DFT results

At the PBEsol on rescaled r²SCAN geometries level, a pair of substitutional copper (replacing molybdenum) and interstitial hydrogen atoms in Mo (space group Im$\bar{3}$m) (108-site supercell, 1.68 Å apart, sharing 2 host neighbours, H beside 3 Mo) (remark: not checked against measurements) shows a binding energy E$_b$ (positive values indicate an attractive interaction) of 0.415 eV.
According to r2SCAN meta-GGA, the H-O pair (interstitial H and O off-centre on a vacant Ni site) in NiSi (space group Pnma) (MnP type structure, 96-site supercell, 2.32 Å apart, sharing no host neighbours, H beside 2 Ni and 1 Si, O beside 3 Si) (remark: not checked against measurements; may include binding to the vacancy beside O) has a binding energy E$_b$ (positive values indicate an attractive interaction) of 0.357 eV.
At the PBEsol on rescaled r²SCAN geometries level, the Al-Mo pair (Al on Cu's site and Mo on Cu's site) in Cu (space group Fm-3m) (108-site supercell) (remark: the same calculation in r2SCAN missed its lab check on indium's pairs in Cu and Ag) shows a binding energy E$_b$ in the most energetically favorable arrangement identified (positive values indicate attraction) of 0.066 eV.
At the r2SCAN meta-GGA level, the interstitial C-C pair in AlRu (space group Pm$\bar{3}$m) (CsCl type structure, 108-site supercell, 3.64 Å apart, sharing 1 host neighbour, each C beside 2 Al and 4 Ru) (remark: not checked against measurements) shows a binding energy E$_b$ (positive values indicate an attractive interaction) of -0.142 eV.